Calculated properties

HSE06 gives PbRbSbCl6 (P312) a calculated smallest direct gap of 3.844 eV.

r2SCAN0 gives Hg4SSe2Te (Pmm2) (lattice parameters set to Cd4SSe2Te values) a calculated smallest direct gap of 0.687 eV.

SCAN0 gives SrP4 (P2_1/c) a calculated smallest direct gap of 2.177 eV.

PBE0 gives B4P2AsSb (P-4m2) (uniaxial strain ∥ [001]: -3%) a calculated smallest direct gap of 2.133 eV.